DFT results

DD-PBE0 on HSE06 geometries predicts that Sn on the Hf site in monoclinic HfO$_2$ [P2$_1$/c, #14] (charge +1, spin 1/2, about C1 symmetry, nucleus: Hf with 7 O at 2.04 to 2.24 Å, 2.24 Å from the atom with the most spin) has a ∫(ρ↑ − ρ↓) dV over the atom's Voronoi cell of -0.012 electrons.

r²SCAN on HSE06 geometries predicts that a vacancy next to substitutional B in c-Si (charge -1, spin 1, about C3v symmetry, nucleus: Si with 3 Si at 2.36 to 2.37 Å, with the most spin, mean of 3 alike) has a ∫(ρ↑ − ρ↓) dV over the atom's Voronoi cell of 0.383 electrons.

DD-PBE0 on HSE06 geometries gives P on the Si site next to B on the Si site in β-Si$_3$N$_4$ (charge +1, spin 1/2, about C1 symmetry, nucleus: Si with 4 N at 1.72 to 1.82 Å, 1.82 Å from the atom with the most spin) a ∫(ρ↑ − ρ↓) dV over the atom's Voronoi cell of -0.001 electrons.

DD-PBE0 on HSE06 geometries predicts that a vacancy of O in HfSiO4 [I41/amd] (charge -1, spin 1/2, about Cs symmetry, nucleus: Hf with 7 O at 2.14 to 2.76 Å, with the most spin) (remark: this charge is never the stable one) has a ∫(ρ↑ − ρ↓) dV over the atom's Voronoi cell of 0.392 electrons.

PBEsol on HSE06 geometries predicts that F on O's site next to a vacancy of Si in alpha-quartz SiO2 [P3221] (charge -2, spin 1/2, about C1 symmetry, nucleus: Si with 4 O at 1.60 to 1.65 Å, 1.6 Å from the atom with the most spin) (remark: HSE06, which gave the structure, may spread the hole too far) has a ∫(ρ↑ − ρ↓) dV over the atom's Voronoi cell of 0.008 electrons.

r²SCAN on HSE06 geometries gives a Si monovacancy next to O on the C site in 3C-SiC [F$\bar{4}$3m, #216] (3C polytype, charge 0, spin 1, about C3v symmetry, nucleus: Si with 4 C at 1.83 to 1.91 Å, 1.83 Å from the atom with the most spin, mean of 3 alike) a ∫(ρ↑ − ρ↓) dV over the atom's Voronoi cell of 0.001 electrons.